First-principles data

r2SCAN + SOC gives conduction-band electrons in BaScS₂F in No. 123 an absolute Seebeck coefficient S(T = 300 K) at doping level N = 1e+18 cm⁻³ of -430 uV/K, an absolute Seebeck coefficient S(T = 300 K) at doping level N = 1e+19 cm⁻³ of -238 uV/K, an absolute Seebeck coefficient S(T = 300 K) at doping level N = 1e+20 cm⁻³ of -85 uV/K and an absolute Seebeck coefficient S(T = 300 K) at doping level N = 1e+21 cm⁻³ of -24 uV/K. HSE06 + SOC gives electrons in GeOSe in P21/c an absolute Seebeck coefficient S(T = 300 K) at doping level N = 1e+18 cm⁻³ of -395 uV/K, an absolute Seebeck coefficient S(T = 300 K) at doping level N = 1e+19 cm⁻³ of -209 uV/K and an absolute Seebeck coefficient S(T = 300 K) at doping level N = 1e+20 cm⁻³ of -80 uV/K. r2SCAN + SOC gives holes in Ga₂AlSb₃ in No. 119 (remark: The undoped crystal's own electrons and holes change the coefficient by 10 μV/K or more up to 10¹⁹ per cm³ at 900 K, and the second set's often at heavier doping and lower temperature too. Those values hang on the gap, and on giving electrons and holes the same relaxation time. r2SCAN usually makes a gap too narrow. HSE06 gives these bands a gap of 0.96 eV) an absolute Seebeck coefficient S(T = 300 K) at doping level N = 1e+18 cm⁻³ of 400 uV/K, an absolute Seebeck coefficient S(T = 300 K) at doping level N = 1e+19 cm⁻³ of 211 uV/K and an absolute Seebeck coefficient S(T = 300 K) at doping level N = 1e+20 cm⁻³ of 73 uV/K. HSE06 + SOC gives electrons in CuSe2Cl in P21/c an absolute Seebeck coefficient S(T = 300 K) at doping level N = 1e+18 cm⁻³ of -488 uV/K, an absolute Seebeck coefficient S(T = 300 K) at doping level N = 1e+19 cm⁻³ of -294 uV/K, an absolute Seebeck coefficient S(T = 300 K) at doping level N = 1e+20 cm⁻³ of -129 uV/K and an absolute Seebeck coefficient S(T = 300 K) at doping level N = 1e+21 cm⁻³ of -43 uV/K.